* elementary step SiH(CH3)3* → Si(CH3)3* + H* on CH3-covered Ru(0001) with 5.9 preadsorbed CH3 per nm², lateral cell area: 1.02 nm²: r²SCAN+rVV10//rev-vdW-DF2 (remark: the same calculation in rev-vdW-DF2 missed its lab check on clean surfaces' barriers; an adsorbed state may be short-lived) E_TS − E_IS, with the adsorbed reactant as initial state 0.15 eV